First-principles data

Q: What does DFT-PBEsol give for lanthanum pentaphosphide (LaP5) [P21/m] (biaxially strained by -1.5% in the (001) plane) (remark: doubtful: this method may have relaxed the cell to another structure than the given one)?
A: The volume is 19.3 Å³ per atom.

Task: estimate the DFT (r2SCAN) result for GaAl3N4 [Cm].
Answer: hole mass (harmonic mean over directions) 0.736 m_e

Q: What does PW91 give for Zn6P3As [R-3m]?
A: The density of states within about 0.2 eV of the Fermi level is 0.148 states/eV per atom.

Q: What does DFT (r2SCAN) give for Al3GaIn2Sb6 [P3m1]?
A: The energy of formation is -0.23 eV per atom.